[r²SCAN+rVV10] tetragonal P42/nmc HfO₂ co-doped with V on 6.25% of cation sites and N on 3.12% of anion sites, relaxed lattice parameters and positions (zero stress), one Hf₃₀V₂O₆₂N₂ SQS, no configurational averaging (remark: the tetragonal cell is distorted, and is tetragonal only on average): mean Z* of V = 4.82 e, mean Z* of Hf = 5.31 e, mean Z* of O = -2.64 e, mean Z* of N = -2.59 e